r²SCAN run on tantalum nitride (space group P-6m2, no. 187), Brᵢ, most stable site, Br takes a site of N and pushes that atom out, Br next to 6 N and 6 Ta, host N displaced off the lattice sites finished: nearest Br–N separation = 2.31 Å, nearest Br–Ta separation = 2.32 Å, distance from Br to the nearest ideal N lattice site (vacant) = 0.10 Å